HSE06 hybrid DFT run on Si dangling bond (three Si back-bonds) near the interface of SiO₂ on Si₀.₇₅Ge₀.₂₅(001) coherently strained to Si, 0.8 Å into the Si0.75Ge0.25 from interface 2, total charge +1, reaction: Si-H → bare Si + H on a nearby anion (remark: one path at one site in one model; this method missed its lab check) finished: final-state total energy relative to the neutral passivated site plus a hole at the Si₀.₇₅Ge₀.₂₅ valence-band edge = 2.18 eV